DFT results

HSE12s run on Ta3NbV (space group #12) finished: calculated Eg = 0.0 eV
AM05 run on Ir3Si (space group #140) finished: electronic density of states near the Fermi level (within about 0.4 eV) = 0.610 states/eV per atom
r2SCAN run on TaSn3S8 (space group P2/m) finished: electronic density of states near the Fermi level (within about 0.4 eV) = 0.168 states/eV per atom
r2SCAN run on SrLaIr4Ge4 (space group #123), neutral vacancy on the Ge sublattice (V_Ge) (site 1 of 2), simulation box of 30 atoms finished: electronic density of states near the Fermi level (within about 0.4 eV) = 0.372 states/eV per atom